Simulation summary

- LaGaSe₂ [P2₁, No. 4], pressure: 4 GPa: DFT (r2SCAN) volume 23.7 Å³/atom
- MoW₂Rh₅ [Amm2, No. 38]: DFT (r2SCAN) density of states N(E) averaged over approximately EF ± 0.4 eV 0.731 states/eV per atom, maximum zone-centre phonon frequency ω_max of the modelled cell 251.7 cm⁻¹, ΔH_mix relative to Mo₃Rh₅ (Amm2) and W₃Rh₅ (Amm2) -6.873 meV per atom
- Mg₃Mn₃Se₄Te₂ [P3m1, No. 156]: r2SCAN+rVV10 (remark: not the ground state) CBM effective mass 4.00 m_e
- AlBP₂ [P3m1, No. 156], uniaxially strained by +0.5% along [11̄00]: DFT (r2SCAN) mean transverse normal strain -0.087 %